{"compound": "Zn2Hg2CdTe5", "space_group": "R3m, no. 160", "method": "PBEsol", "lowest zone-centre optic mode frequency (negative when imaginary) [1/cm]": 18.16}
{"compound": "PbGe13", "space_group": "I-4m2", "method": "PET-OMat-S (machine-learned potential)", "compression modulus [GPa]": 52}
{"compound": "CaCu2In", "space_group": "Fm-3m", "method": "HISS+SOC", "DOS near EF (about ±0.2 eV) [states/eV per atom]": 0.365, "Fermi-surface average of vF [10⁵ m/s]": 8.726}
{"compound": "AuPtLaAl", "space_group": "R3m, no. 160", "method": "revTPSS", "DOS near EF (about ±0.2 eV) [states/eV per atom]": 0.554, "Fermi-surface average of vF [10⁵ m/s]": 5.803}
{"compound": "Ga2Rh2Ge", "space_group": "P-3m1, no. 164", "method": "TM", "remark": "doubtful: the cell isn't fully relaxed", "DOS near EF (about ±0.2 eV) [states/eV per atom]": 0.492}
{"compound": "BaPtZn2", "space_group": "R-3m", "method": "r2SCAN", "DOS near EF (about ±0.2 eV) [states/eV per atom]": 0.505, "Fermi-surface average of vF [10⁵ m/s]": 5.377}
{"compound": "ordered Ge0.25Sn0.75O2", "space_group": "Pmmm, no. 47", "system": "cell parameters taken from HfSn3O8", "method": "r2SCAN+D3(BJ)", "calculated direct band gap [eV]": 0.876}
{"compound": "MnAu4", "space_group": "C2/m", "method": "HSEsol", "remark": "not the ground state", "DOS near EF (about ±0.4 eV) [states/eV per atom]": 0.260, "largest atomic spin magnetic moment [μB]": 4.535, "observed": "MnAu4 (I4/m): ordered moment = 4.15 μB (for Mn, ordered alloy)"}
{"compound": "Ga2Cd2S5", "space_group": "P-3m1, no. 164", "method": "rVV10", "cell volume per atom [Å³/atom]": 22}
{"compound": "AuCaSrP", "space_group": "F-43m, no. 216", "method": "N12-SX", "lowest zone-centre optic mode frequency (negative when imaginary) [1/cm]": 83.12}
{"compound": "ReMo2S5Te", "space_group": "Cm", "method": "HSE06+D3(BJ)", "formation enthalpy [eV atom⁻¹]": -0.7}
{"compound": "ScLiO2", "space_group": "I-42d, no. 122", "method": "r2SCAN", "cell volume per atom [Å³/atom]": 12}
{"compound": "Cd4K2RbCsAs4", "space_group": "C2/m, no. 12", "method": "HSE06", "calculated band gap Eg [eV]": 0.5}
{"compound": "CuFeI4", "space_group": "I-4", "method": "PBEsol", "remark": "not the ground state; without LO-TO splitting", "ω_max(Γ) [1/cm]": 228}
{"compound": "Al2Si", "space_group": "P4/nmm, no. 129", "method": "vdW-DF2", "cell volume per atom [Å³/atom]": 18}
{"compound": "CuNiLaSi", "space_group": "P-6m2, no. 187", "method": "r2SCAN", "cell volume per atom [Å³/atom]": 18}
{"compound": "MgCdZn2", "space_group": "Cmmm", "method": "r2SCAN", "density [g/cc]": 6.228, "average distance from each atom to its closest neighbor [Å]": 2.890, "a-axis lattice constant [Å]": 5.780, "cell length b [Å]": 8.088, "c [Å]": 3.052, "avg. NN distance at the Cd site (12 neighbors) [Å]": 2.934}
{"compound": "HgNa2K2As2", "space_group": "R-3m, no. 166", "method": "PBEsol", "cell volume per atom [Å³/atom]": 33}
{"compound": "CdHg3Se2Te2", "space_group": "R3m, no. 160", "method": "PET-MAD-S 1.6 (machine-learned potential)", "Hill-averaged shear modulus GH [GPa]": 12.08, "Young's modulus (Voigt–Reuss–Hill average) [GPa]": 33.06, "elastic stiffness c11 [GPa]": 62.27, "elastic stiffness c12 [GPa]": 32.32, "elastic stiffness c13 [GPa]": 30.10, "elastic stiffness c33 [GPa]": 66.48}
{"compound": "TaInTlKSe4", "space_group": "I222, no. 23", "method": "HSE06", "remark": "doubtful: it includes the strain energy of another functional's geometry", "enthalpy of mixing ΔH_mix from the I-42m end members KTl2TaSe4 and KIn2TaSe4 [meV per atom]": -0.824}
{"compound": "Al6Ga2Ru", "space_group": "P-62m, no. 189", "method": "r2SCAN", "formation enthalpy [eV atom⁻¹]": -0.2}
{"compound": "TaLaBa2O6", "space_group": "R-3, no. 148", "method": "r2SCAN", "static dielectric constant κ": 45, "observed": "TaLaBa2O6 (phase not stated): static permittivity = 37.1 (ceramic, microwave frequency)"}
{"compound": "InB4P4Sb", "space_group": "I-4, no. 82", "method": "r2SCAN", "density [g/cc]": 4.462, "average distance from each atom to its closest neighbor [Å]": 2.076, "a-axis lattice constant [Å]": 7.762, "c [Å]": 4.988, "avg. NN distance at the In site (4 neighbors) [Å]": 2.456}
{"compound": "AlGaInYP4", "space_group": "Pm, no. 6", "method": "LDA", "cell volume per atom [Å³/atom]": 23}